First-principles data

compound & space group & theory & remark & formation energy from the elements [eV/atom] \\
\hline
CaMnCl₆ & C2 & rVV10 & - & -1.6 \\
TaCr$_2$S$_6$ & P$\bar{3}$1m & r2SCAN & doubtful: it includes the strain energy of another functional's geometry & -1.0 \\